Simulation summary

a mean-field microkinetic model on r2SCAN+rVV10//rev-vdW-DF2 (worse than guessing on published processes) run on RuAl ALD (thermal, substrate: Al-terminated RuAl(100), pulse 1: RuF5, pulse 2: Al(N(CH3)2)3, pulse 3: H2), doses: 10 Pa for 2 s then 100 Pa for 10 s then 100 Pa for 10 s, with 5 s purges (remark: this model missed its lab check; saturation is unsure, as dense layers rebuild the surface; no growth of RuAl, with solid C favoured; that may be false, as this functional puts deposition too far uphill) finished: net Al growth per cycle at 100 °C = 0.00 atoms/nm², net Ru growth per cycle at 100 °C = 0.00 atoms/nm²
DFT-PBEsol run on aluminum- and vanadium-doped TiO2 anatase (1 Al and 1 V in place of titanium in 8 formula units), lowest arrangement found, stress-free, space group P2, the ideal anatase cell's axes a ≤ b, single domain at 0 K and fixed strain (remark: the same calculation in r2SCAN+rVV10 missed its lab check; functionals disagree on whether it's polar; seems to include a switch that may be irreversible; the cell is polar, so this may be a frozen ferroelectric's response) finished: large-signal permittivity along b over ±1 MV/cm = 95.0, induced polarisation along the b axis at 1 MV/cm, in the stiffer sense = 6.15 μC/cm2, volumetric capacitive energy density at 1 MV cm⁻¹ along b, for the field sign giving the smaller induced polarization = 2.73 J/cm³, change in polarization on applying 1 MV/cm along the softer of the ±b directions = 10.51 μC/cm2, stored energy density at 1 MV/cm along the b axis for the softer field polarity = 3.54 J/cm³
RPBE on rescaled r2SCAN geometries run on excess fluorine atom in a-W2N, mean over cells, most stable site half filled in equilibrium with ideal F2 gas (remark: not checked against measurements; the glass itself settled at a site, which makes this unsure; a most stable site has a host atom moved to another place, and a lower one may have been missed; a cell of the glass isn't fully settled; a learned potential made the glass) finished: log10 of the gas pressure in bar at 25 °C = -71.2, log10 of the gas pressure in bar at 100 °C = -55.2, log10 of the gas pressure in bar at 400 °C = -26.9
DFT-HSE06 run on Hf0.5Zr0.5O2:Ba (3.12 cat%) in the monoclinic P21/c phase with compensating V_O on 1.56% of sites, stress-free, one quasi-random Zr16Hf15BaO63 cell (remark: not checked against measurements) finished: shortest edge length of the pseudo-cubic unit cell = 5.143 Å, intermediate pseudocubic lattice parameter = 5.215 Å, longest pseudocubic lattice constant = 5.321 Å
optB88-vdW//rev-vdW-DF2 run on the reaction SiCl3I* → SiCl3* + I* on Ni/Si-terminated NiSi(111) (remark: the same calculation in rev-vdW-DF2 missed its lab check) finished: E_a from the adsorbed reactant = 0.45 eV, E_TS − E(gas-phase reactant) = -0.22 eV
RPBE//r2SCAN+rVV10 run on (2×1)-reconstructed Si0.5Ge0.5(100) surface with every dimer atom capped by a single H, after adsorbing 19.6 × 10¹⁴ O atoms/cm², removal of one surface atom as GeH(g), 1.23 nm² cell (remark: not checked against measurements; a rebuilt layer, which a real surface needn't reach; an upper bound; one random arrangement of the alloy) finished: ΔE_rem (minimum over sites found, any ligands supplied by the surface) = 1.48 eV
CCSD(T)//PBE0-D3(BJ) run on the gas-phase reaction Mg(CF3)2 → Mg(CF3) + CF3 (remark: not checked against measurements) finished: reaction enthalpy for bond cleavage at 298 K = 267.7 kJ mol⁻¹
LAK on r2SCAN geometries run on amorphous Ga-Zn-O with Ga:Zn = 5:1, O atom (bonded to 3 Ga; 2.91 Å from the defect) at an O vacancy (charge 0; the missing O was bonded to 2 Ga and 1 Zn; nearest metals Ga at 1.6 Å, Ga at 1.8 Å, Zn at 2.5 Å, Ga at 3.0 Å and Ga at 3.3 Å) (remark: such values missed their lab check; a learned potential made the glass) finished: C_Q(¹⁷O) = 4.71 MHz
DFT-HSE06 run on monoclinic HfO2 in P21/c, #14, defect pair of substitutional F on the O site and substitutional F on the O site, charge -1, spin 1/2, on the O site with 3 Hf at a mean 2.08 Å and the O site with 3 Hf at a mean 2.08 Å, about C1 symmetry finished: net spin magnetization summed over all F sites = 0.03 electrons, net spin magnetization summed over all Hf sites = 0.66 electrons, net spin magnetization summed over all O sites = 0.31 electrons
DFT-HSE06 run on alpha-AlF3 in R-3c, Cu on Al's site finished: distance between Cu and its nearest neighbor F in the 0 charge state = 1.86 Å, Cu displacement from the ideal lattice site, charge state 0 = 0.00 Å, distance between Cu and its nearest neighbor F in the -1 charge state = 1.90 Å, Cu displacement from the ideal lattice site, charge state -1 = 0.00 Å, distance between Cu and its nearest neighbor F in the -2 charge state = 2.09 Å, Cu displacement from the ideal lattice site, charge state -2 = 0.01 Å
r2SCAN+rVV10//rev-vdW-DF2 run on H transfer from adsorbed SiHOC(CH3)(CHC(CH3)(O)) to the Si-terminated (011) surface of MnP-type RhSi (lattice constants b < a < c) to form SiOC(CH3)(CHC(CH3)(O))* and H* (remark: not checked against measurements) finished: reaction energy with each species adsorbed separately = 0.61 eV
r2SCAN-D4//ωB97X-D3(BJ) run on Sc(NH2)(g) + e⁻ → Sc(g) + NH2⁻(g) (remark: not checked against measurements) finished: thermodynamic threshold energy at 0 K = 3.27 eV
HSE06 on r2SCAN geometries run on an extra Ru atom in amorphous HfAl2O5, charge +3, Fermi level at mid-gap, mean over cells' lowest sites (remark: not checked against measurements; a learned potential made the glass; the glass settled further in some cells) finished: E_sol vs. isolated Ru atom = -2.73 eV
harmonic transition-state theory on rev-vdW-DF2 run on CH3CHC_ads → CH2CHC_ads + H_ads on silicon-terminated TaSi2(10-12) (remark: this method missed its lab check on barriers) finished: lg(k_fwd/s⁻¹) at 200 °C = 3.6, lg(k_fwd/s⁻¹) at 300 °C = 5.2, lg(k_fwd/s⁻¹) at 400 °C = 6.3
HSE06 + one-dimensional multiphonon theory run on beta-Ga2O3, substitutional As on the O site, on the O site with 4 Ga neighbours at a mean 2.01 Å, net spin 0 μB at charge +5 and 1 μB at charge +4 (remark: it has rearranged away from the named sites; the same atoms are lower as another defect; one charge is never the lowest (negative U); an unsure charge correction; the carrier changes its orbital on the way; from an extrapolated curve; near or past the s-wave limit, so it only shows fast capture; such values missed their lab check badly, and real capture can be far faster) finished: direct multiphonon electron capture cross-section at 300 K, charge state +5 = 4.3e-13 cm², direct multiphonon electron capture cross-section at 150 K, charge state +5 = 9.5e-13 cm², direct multiphonon electron capture cross-section at 450 K, charge state +5 = 2.5e-13 cm², nonradiative electron capture coefficient at 300 K, direct multiphonon emission, for a center initially in charge state +5 = 9.6e-06 cm³/s, E_a of the electron capture cross section around 300 K, defect initially in charge state +5 = -0.03 eV
r2SCAN+rVV10 run on tetragonal P42/nmc Hf0.5Zr0.5O2 with Be substituting 3.12% of the cation sites and charge-compensating vacancies on 1.56% of the O sites, stress-free, one quasi-random Zr16Hf15BeO63 cell (remark: this method missed its lab check) finished: energy relative to the polar o-phase (Pca2_1) = 18.0 meV per formula unit
r2SCAN-D4/SMD//B3LYP-D4 run on the aqueous cleavage of the Si-O bond of Si(OH)2-O in the ring Si(OH)2O(Si(OH)2O)3 (a cluster model of SiO2) by HF with H3O⁺, 3 further explicit waters, etchant at 1 mol/L, its parts already together, associative path (remark: this method missed its lab check) finished: Gibbs energy ΔG of the post-reactive complex relative to the reactants at infinite separation (25 °C) = -10.2 kJ mol⁻¹
scalar-relativistic ωB97M-V run on lithium–rhenium neutral-atom pair in isolation, lowest electronic state found, relative to the separate atoms (remark: not checked against measurements; lacks spin-orbit coupling, which matters here) finished: interaction potential at an internuclear distance of 2.2 Å = -0.161 eV
r2SCAN+rVV10//rev-vdW-DF2 run on surface-bound H2 on silicon-terminated C54-TiSi2(111) (remark: the same calculation in rev-vdW-DF2 missed its lab check) finished: adsorption energy, with more negative values meaning stronger binding = -0.05 eV
harmonic transition-state theory on rev-vdW-DF2 run on the reaction C2H6* → 2 CH3* on Ni-terminated δ-Ni2Si(100) (axes b < a < c) (remark: this method missed its lab check on barriers) finished: lg(k_fwd/s⁻¹) at 200 °C = -6.8, lg(k_fwd/s⁻¹) at 300 °C = -3.5, lg(k_fwd/s⁻¹) at 400 °C = -1.2, 300 °C reverse rate constant per site at unit coverages, log10(k/s⁻¹) = -0.9, log10 of the reactive sticking probability at 300 °C = -15.1
DD-RSH-CAM run on monoclinic As2Se3 in P21/c, Sb on Se's site, on the 4e site with 2 As neighbours at a mean 2.45 Å (remark: a charge may not be stable; this method missed its lab check) finished: E(+/3+) - E_VBM = 0.14 eV, E_CBM - E(+/3+) = 2.05 eV
DD-RSH-CAM run on bixbyite In2O3 in Ia-3, B on In's site, on the 24d site with 6 O neighbours at a mean 2.19 Å finished: distance between B and its nearest neighbor O in the 0 charge state = 1.39 Å, B displacement from the ideal lattice site, charge state 0 = 1.14 Å
HSE06 on r2SCAN geometries run on glassy InGaZnO4, Ga atom (bonded to 4 O; 2.39 Å from the defect) at interstitial H (charge -1; as a hydroxyl; nearest metals Ga at 2.4 Å, Zn at 2.6 Å, In at 2.8 Å, Ga at 3.1 Å and Zn at 3.3 Å) (remark: such values missed their lab check; a learned potential made the glass; metals trap two of the electrons, and in HSE06 such forms are almost never as stable as charge +1; includes a lasting rearrangement of the glass) finished: nuclear quadrupole coupling constant C_Q of ⁷¹Ga = -25.8 MHz
rev-vdW-DF2//r2SCAN+rVV10 run on W(110) with a terrace O density of 3.5 per nm², etch step *WO2 + *O → WO3(g) (the W is an adatom, and takes O from the terrace), 1.13 nm² cell (remark: not checked against measurements) finished: reaction energy with the separated products as the final state = 6.49 eV, surface reaction energy before product desorption = 0.58 eV, E_des(product) = 5.91 eV